Computed values

* Mg₂ZnO₃ (Immm, #71), at a pressure of 8 GPa: r²SCAN d_max from Zn to its first coordination shell 2.114 Å, volume change -4.027 %
* Sr₂Au₂ZnSi₅ (Amm2, #38): r²SCAN d_max from Zn to its first coordination shell 2.612 Å
* Zn₃Cd₂In₂S₈ (F222, #22), -3.6% equibiaxial strain in (001): HSE d_max from Zn to its first coordination shell 2.416 Å, out-of-plane strain normal to (001) 4.059 %